DFT results

Q: What does unimolecular rate theory on ωB97M-V//PBE0-D3(BJ) give for gaseous Al(MeCp)(CH3)2 (partial pressure 10 Pa in 100 Pa of N2) (remark: this method missed its lab check on main-group rates)?
A: The log10 of an upper bound on the total one-step unimolecular decomposition rate in s⁻¹ (100 °C) is -14.5, the log10 of an upper bound on the total one-step unimolecular decomposition rate in s⁻¹ (200 °C) is -8.6, the log10 of an upper bound on the total one-step unimolecular decomposition rate in s⁻¹ (300 °C) is -4.8, the log10 of an upper bound on the total one-step unimolecular decomposition rate in s⁻¹ (400 °C) is -2.1 and the temperature at which an upper bound on the total one-step unimolecular decomposition rate reaches 0.01 s⁻¹ is 405 °C.

Task: estimate the unimolecular rate theory on ωB97M-V//PBE0-D3(BJ) result for gaseous CH3NC(CH3)NCH2 (partial pressure 10 Pa in 100 Pa of N2) (remark: this method missed its lab check on main-group rates; faster routes may be missing).
Answer: log10 of an upper bound on the total one-step unimolecular decomposition rate in s⁻¹ (100 °C) -24.4, log10 of an upper bound on the total one-step unimolecular decomposition rate in s⁻¹ (200 °C) -15.1, log10 of an upper bound on the total one-step unimolecular decomposition rate in s⁻¹ (300 °C) -9.1, log10 of an upper bound on the total one-step unimolecular decomposition rate in s⁻¹ (400 °C) -4.8 and temperature at which an upper bound on the total one-step unimolecular decomposition rate reaches 0.01 s⁻¹ 490 °C

Q: What does unimolecular rate theory on PBE0-D3(BJ) give for gaseous cyclo[CHCHCHCHCHCHCHCH] (partial pressure 10 Pa in 100 Pa of N2) (remark: the same calculation in ωB97M-V missed its lab check on main-group rates; faster routes may be missing)?
A: The log10 of an upper bound on the total one-step unimolecular decomposition rate in s⁻¹ (100 °C) is -35.8, the log10 of an upper bound on the total one-step unimolecular decomposition rate in s⁻¹ (200 °C) is -24.5, the log10 of an upper bound on the total one-step unimolecular decomposition rate in s⁻¹ (300 °C) is -17.2, the log10 of an upper bound on the total one-step unimolecular decomposition rate in s⁻¹ (400 °C) is -12.0 and the temperature at which an upper bound on the total one-step unimolecular decomposition rate reaches 0.01 s⁻¹ is 735 °C.

Q: What does unimolecular rate theory on CCSD(T)//PBE0-D3(BJ) give for gaseous SiI3OC(CH3)(CHC(CH3)(O)) (partial pressure 10 Pa in 100 Pa of N2) (remark: the same calculation in ωB97M-V missed its lab check on main-group rates; faster routes may be missing)?
A: The log10 of an upper bound on the total one-step unimolecular decomposition rate in s⁻¹ (100 °C) is -1.5, the log10 of an upper bound on the total one-step unimolecular decomposition rate in s⁻¹ (200 °C) is 2.3, the log10 of an upper bound on the total one-step unimolecular decomposition rate in s⁻¹ (300 °C) is 4.8, the log10 of an upper bound on the total one-step unimolecular decomposition rate in s⁻¹ (400 °C) is 6.1 and the temperature at which an upper bound on the total one-step unimolecular decomposition rate reaches 0.01 s⁻¹ is 90 °C.

Q: What does unimolecular rate theory on ωB97M(2)//PBE0-D3(BJ) give for gaseous WO2I2 (partial pressure 10 Pa in 100 Pa of N2) (remark: the same calculation in ωB97M-V missed its lab check on main-group rates)?
A: The log10 of an upper bound on the total one-step unimolecular decomposition rate in s⁻¹ (100 °C) is -28.1, the log10 of an upper bound on the total one-step unimolecular decomposition rate in s⁻¹ (200 °C) is -19.1, the log10 of an upper bound on the total one-step unimolecular decomposition rate in s⁻¹ (300 °C) is -13.4, the log10 of an upper bound on the total one-step unimolecular decomposition rate in s⁻¹ (400 °C) is -9.5 and the temperature at which an upper bound on the total one-step unimolecular decomposition rate reaches 0.01 s⁻¹ is 765 °C.

Q: What does unimolecular rate theory on PBE0-D3(BJ) give for gaseous SiBr2Cl2 (partial pressure 10 Pa in 100 Pa of N2) (remark: the same calculation in ωB97M-V missed its lab check on main-group rates)?
A: The log10 of an upper bound on the total one-step unimolecular decomposition rate in s⁻¹ (100 °C) is -34.1, the log10 of an upper bound on the total one-step unimolecular decomposition rate in s⁻¹ (200 °C) is -23.7, the log10 of an upper bound on the total one-step unimolecular decomposition rate in s⁻¹ (300 °C) is -17.1 and the log10 of an upper bound on the total one-step unimolecular decomposition rate in s⁻¹ (400 °C) is -12.5.

Q: What does unimolecular rate theory on r2SCAN-D4//PBE0-D3(BJ) give for gaseous RuI3 (partial pressure 10 Pa in 100 Pa of N2) (remark: the same calculation in ωB97M-V missed its lab check on main-group rates; spin-orbit coupling is treated only roughly)?
A: The log10 of an upper bound on the total one-step unimolecular decomposition rate in s⁻¹ (100 °C) is -13.4, the log10 of an upper bound on the total one-step unimolecular decomposition rate in s⁻¹ (200 °C) is -8.2, the log10 of an upper bound on the total one-step unimolecular decomposition rate in s⁻¹ (300 °C) is -4.9, the log10 of an upper bound on the total one-step unimolecular decomposition rate in s⁻¹ (400 °C) is -2.6 and the temperature at which an upper bound on the total one-step unimolecular decomposition rate reaches 0.01 s⁻¹ is 435 °C.

Q: What does unimolecular rate theory on CCSD(T)//PBE0-D3(BJ) give for gaseous RhH(CO)4 (10 Pa in 100 Pa of N2) (remark: the same calculation in ωB97M-V missed its lab check on main-group rates)?
A: The log10 of an upper bound on the total one-step unimolecular decomposition rate in s⁻¹ (100 °C) is 4.4, the log10 of an upper bound on the total one-step unimolecular decomposition rate in s⁻¹ (200 °C) is 5.6, the log10 of an upper bound on the total one-step unimolecular decomposition rate in s⁻¹ (300 °C) is 6.2 and the log10 of an upper bound on the total one-step unimolecular decomposition rate in s⁻¹ (400 °C) is 6.5.